Computed values

At the HSE06 level, Al<sub>8</sub>GaB<sub>15</sub>P<sub>24</sub> [P3m1] shows a lattice constant a of 6.827 Å and a lattice constant c of 17.44 Å.
According to LDA, a neutral Cd vacancy in Ca5Cu2Cd [I4/mcm] (32-atom cell, from the pure elements) (remark: doubtful: it includes the strain energy of another functional's geometry) has a formation energy of 1.62 eV.